DFT results

the elementary step Ti(CH₃)Cl₃* → TiCl₃* + CH₃* on Ti₅Si₃(0001) with mixed Si/Ti termination was studied in RPBE//rev-vdW-DF2 (remark: a stray imaginary mode, so a lower structure may lie near; the program warned about an electronic state; it probably has a faster way to split), where its ETS − E(gas-phase reactant) equals -0.81 eV.
Within optB86b-vdW on r²SCAN geometries, Ir in an interstitial position in RhSi [Pnma] (remark: not checked against measurements; it pushes an atom of Rh off its site) is found to have a solution energy of Ir relative to bulk Ir of 2.77 eV.
C on O's site next to Si on Hf's site in HfO2 [Pca21] (charge -1, spin 1/2, on the O site with 4 Hf at a mean 2.18 Å, about C1 symmetry, nucleus: O with 4 Hf at 2.11 to 2.29 Å, 2.75 Å from the atom with the most spin) was studied in r²SCAN on HSE06 geometries (remark: this charge is never the stable one; the electron may be partly the host's own; the sign means little, as η is near 1), where its ¹⁷O NQCC equals -1.03 MHz.
Within RPBE//r²SCAN+rVV10, the removal of one surface atom as SiH4(g) on 4H-SiC(0001̄) with one H per top C atom, after an uptake of 8.1 H nm⁻² (cell area 0.98 nm²) (remark: not checked against measurements; a rebuilt layer, which a real surface needn't reach; an upper bound; not fully relaxed; on the hexagonally stacked one of this polytype's two terraces) is found to have a lowest-energy removal cost among the sites examined, any ligands taken off the surface of 3.32 eV.
An O atom (bonded to 3 In and 1 Ga; 3.42 Å from the defect) at an O vacancy (charge +2; the missing O was bonded to 3 In; nearest metals In at 2.2 Å, In at 2.3 Å, In at 2.4 Å, Ga at 3.6 Å and Ga at 3.8 Å) in a-InGaO (In:Ga = 3:1) was studied in HSE06 on r²SCAN geometries (remark: such values missed their lab check; a learned potential made the glass; includes a lasting rearrangement of the glass), where its ¹⁷O C_Q equals -2.47 MHz.
A Ni substitutional on Y in cubic Y₂O₃ [Ia3̄] (Y site, CN = 6 (O), d_avg = 2.28 Å, M = 1 μB (q = 0), 2 μB (q = -1)) was studied in HISS (remark: such values missed their lab check), where its PL band width W(0 K) for electron capture by the 0 state equals 0.68 eV.
A pair made of a Sn substitutional on Si and an Al substitutional on Si in alpha-quartz SiO₂ [P3₂21] (μ_tot(q = -1) = 0 μB, μ_tot(q = -2) = 1 μB) was studied in r²SCAN + one-dimensional multiphonon theory with HSE06 coupling (remark: the same atoms are lower as another defect; the pair isn't bound at some charges; the carrier changes its orbital on the way; from an extrapolated curve; the repulsion is overstated; such values missed their lab check badly, and real capture can be far faster), where its direct nonradiative multiphonon electron capture cross section at T = 300 K, initial charge state -1 equals 2e-23 cm².
An ordered monolayer of the alcohol C8H18O (R-OH → RO* + H*, R = octyl, H* on a surface anion) on bare AlN(101̄0) surface (packing density 4.32 molecules/nm², 2 per supercell) was studied in r²SCAN+rVV10 on rev-vdW-DF2 geometries (remark: this kind of calculation missed its lab check; such changes were mostly too negative), where its coating-induced vacuum level shift without band bending equals -0.11 eV.
Within r²SCAN+rVV10, the reaction P-O + CH3OH → P-OCH3 + H-O of one molecule with one P-O bond in phosphosilicate glass with one P to eight Si (modelled as Si32P4O74) (at one 1.59 Å bond picked for a low product, with the attacked P bonded to 4 O, and the leaving O to 2 P at an angle of 132° to the bond, with the molecule beside it, before it reacts) (remark: the glass is a bond-switching model) is found to have an internuclear distance r between the attacked phosphorus and the leaving oxygen of 1.59 angstrom, a d(P–O) between the attacked atom and the O from the molecule of 3.64 angstrom, a distance between the attacking molecule's oxygen and the transferring hydrogen of 0.98 angstrom and an internuclear distance r from the migrating H to the leaving-group O of 3.39 angstrom.
Within ωB97M-V/SMD//B3LYP-D4, the cleavage of the Hf–O bond of the hafnium silicate cluster model HfF₃-OSi(OH)₃ by OH⁻ in water (microsolvated by 3 additional H2O, c(etchant) = 1 mol/L, bond hydrolysis) (remark: this method missed its lab check; the change with temperature is unreliable; the metal has fewer neighbors than in many solids, so may react far more easily than its film; the metal may hold too few waters; ωB97M-V's barriers on metals are below measured ones; forms with a further bridge, which can be much lower, were left out) is found to have a ΔG‡ at 80 °C (maximum rise in G from the reactants or any prior minimum) of 51.1 kJ mol⁻¹ and a log10 of the reaction rate per bond in 1/s from the Eyring equation at 80 °C with 1 M etchant of 5.3.
Within r2SCAN meta-GGA, an O atom (bonded to 3 Ga; 2.92 Å from the defect) (the higher in shift of 2 such) at an O vacancy holding two H (charge +2; as one H on metal and a hydroxyl; the missing O was bonded to 3 Ga; nearest metals Ga at 1.8 Å, Ga at 1.9 Å, Ga at 2.3 Å, Ga at 3.0 Å and Ga at 3.7 Å) in amorphous form of Ga₂O₃ (remark: not checked against measurements; a learned potential made the glass; without the cell's charged background, about 0.2 eV higher per unit of positive charge; with the core hole its sign may differ) is found to have an O 1s BE shift (initial state only) vs. mean O BE of the defect-free film of 0.80 eV and a change in the atom's initial-state O 1s binding energy on introducing the defect of 0.21 eV.
The reaction TiI* + 3 F* → Ti vacancy + TiF3I(g) at a top Ti atom (originally bonded to 4 O and 2 F) on fluorinated anatase TiO2(101), with 10.3 F per nm² (1.16 nm² cell) was studied in ωB97M-V//r²SCAN+rVV10 (remark: not checked against measurements), where its energy required for desorption of the etch product equals 3.66 eV.
Within r²SCAN+rVV10, a single Mg atom adsorbed on Os(0001) is found to have a nearest-neighbour distance to Os at the saddle point for the most facile hop of 2.61 angstrom, a saddle-point height over the outermost atom of the clean surface, lowest-energy hopping path of 2.18 angstrom, a Bader charge at the saddle point of the lowest-barrier hop of 1.32 e and a magnitude of the adatom's Hirshfeld spin moment at the transition state of the lowest-barrier hop of 0.00 Bohr magnetons.
Within PBEsol on HSE06 geometries, a Si vacancy with added 3 H (charge +1; 3.3 Å into the Si from the interface; nearest its centre are H at 1.1 Å, H at 1.2 Å and H at 1.2 Å) in a stack of SiO2 on Si(001) (model 3) (remark: atoms' shifts narrowly missed their lab check; one small model of the interface) is found to have an initial-state Si 2p XPS shift produced by the defect at a single atomic site 4.2 Å from its center of 0.10 eV, an initial-state O 1s XPS shift produced by the defect at a single atomic site 4.3 Å from its center of 0.22 eV, an initial-state Si 2p XPS shift produced by the defect at a single atomic site 4.4 Å from its center of 0.29 eV and an initial-state Si 2p XPS shift produced by the defect at a single atomic site 4.6 Å from its center of 0.26 eV.
The etch step (*Ge)(*GeH)(*Si)Si(OH) + HF(g) + H2O(g) → (*Ge)(*Si)SiF(OH) + *GeH2 + H2O(g) (HF breaking the Si-Ge dimer bond, with H2O as the proton's relay) on Si0.5Ge0.5(100), with OH on each dimer's Si and H on its Ge, on alternate sides of the row (at the Si that starts bonded to O at 1.66, Si at 2.36, Ge at 2.40 and Ge at 2.46 Å, whose 2.46 Å bond breaks, 1.22 nm² cell) was studied in r²SCAN+rVV10 (remark: one random arrangement of the alloy), where its length of the new silicon–fluorine bond in the reaction product equals 1.61 angstrom and its length of the new germanium–hydrogen bond in the reaction product equals 1.53 angstrom.
Within RPBE on rescaled r²SCAN geometries, B migration by the interstitial mechanism in Mo2C [Pbcn] (remark: not checked against measurements) is found to have a 3D migration energy barrier Em without zero-point correction of 2.72 eV and a migration energy Em for three-dimensional diffusion including r2SCAN ZPE of 2.70 eV.
Within RPBE//r²SCAN+rVV10, the reaction Fe* + Hhfac(g) → Fe(hfac)* + H* (on O) at a top Fe atom (originally bonded to 5 O) on bare (011̄2) surface of α-Fe₂O₃ (cell area 1.35 nm²) (remark: not checked against measurements) is found to have a ligand uptake energy (negative = exothermic) of -0.39 eV.
Within r²SCAN+rVV10, a Ga dangling bond (backed by three N) near the interface of Al2SiO5 on GaN(0001) (0.9 Å into the GaN from interface 1, the Ga face, (0001), of GaN against Al2SiO5, total charge 0, reaction: among the atoms of Ga• + H2, a step that breaks H-H and forms Ga-H) (remark: one path at one site in one model; a more direct path may be much lower; not checked against measurements) is found to have a forward barrier height of 0.60 eV.
the reaction Ir(CH2CHCHCH2)(Cp)* → Ir(cyclo[CCHCHCHCH])(CH2CHCHCH2)* + H* on Ir(111) precovered with 7.4 O per nm² (A = 1.61 nm²) was studied in optB88-vdW//rev-vdW-DF2 (remark: the same calculation in rev-vdW-DF2 missed its lab check on clean surfaces' barriers; any barrier to entering the layer is left out), where its ETS − E(gas-phase reactant) equals -0.78 eV.
The reaction O-H* + O-AlEt2* → (O)2AlEt* + C2H6 (later ligand exchange; following O-H* + AlEt3 → O-AlEt2* + C2H6; the grafted Al is bonded to one O and one OH of the surface) on amorphous InGaZnO₄ with 6.9 OH groups per square nanometer (surface supercell of 1.16 nm²) was studied in HSE06-D3(BJ)//r²SCAN+rVV10 (remark: r2SCAN+rVV10 missed its lab check on barriers; one patch of a glass that a learned potential made; other bonds change too; the path ends above the lowest product, and the step's own rise may be far lower; the products lie above the transition state; the saddle covers only part of the step), where its overall energy barrier including desorption (largest rise from any state to a later one) equals 1.23 eV.
Intact adsorbed CpH on bare Rh(111) surface (surface coverage 1.01 nm⁻²) was studied in r²SCAN on r²SCAN+rVV10 geometries, where its work function after adsorption equals 4.34 eV.
Within HSE06-D3(BJ)//r²SCAN+rVV10, the reaction O-H* + SiCl4 → O-SiCl3* + HCl (first ligand exchange) on chlorinated alpha-Al₂O₃(0001), terminal Cl at 5.1 per nm² and bridging OH at 5.1 per nm² (simulation cell of area 1.37 nm²) is found to have a calculated band gap of the thin slab before the reaction step (surface states included) of 6.88 eV, a highest occupied level of the slab relative to the vacuum level before the reaction of -9.46 eV, an energy of the slab's lowest unoccupied state relative to the vacuum level before reaction of -2.58 eV, a calculated thin-slab band gap including surface states after the reaction and removal of any gaseous product of 5.57 eV, a vacuum-referenced highest occupied level of the reacted slab once any volatile product has desorbed of -8.67 eV and an energy of the slab's lowest unoccupied state relative to the vacuum level after reaction and removal of any gas-phase product of -3.10 eV.
WOF₄_ads + Si(CH₃)₃_ads → WOF₃_ads + SiF(CH₃)₃_ads over W(110) was studied in optB88-vdW//rev-vdW-DF2 (remark: this method puts whole depositions too far uphill), where its reaction energy for separately adsorbed reactants and products equals -0.48 eV.
An O atom (of a hydroxyl; neighbours Ga at 1.89 Å (which has 4 O), Ga at 2.00 Å (5 O); H at 0.967 Å; 0.97 Å from the defect) at interstitial H (charge +1; as a hydroxyl; nearest metals Ga at 2.5 Å, Ga at 2.5 Å, Ga at 2.7 Å, Ga at 2.8 Å and Ga at 3.1 Å) in a-InGaO (In:Ga = 1:5) (1 eV broadening applied, energy calibrant: measured ZnO peak) was studied in r²SCAN with a full core hole (remark: such values missed their lab check; a learned potential made the glass), where its onset energy of the oxygen K-edge NEXAFS spectrum at the 0.25 Mb level equals 533.95 eV, its center of mass of the O K-edge XAS spectrum between 528 and 548 eV equals 539.82 eV, its photon energy of the 1st of 4 absorption maxima at the oxygen K edge equals 535.8 eV, its photon energy of O K-edge absorption peak 2 of 4 equals 540.6 eV, its energy of the 3rd of 4 absorption maxima at the oxygen K edge equals 543.0 eV and its photon energy of the 4th of 4 absorption maxima at the oxygen K edge equals 546.3 eV.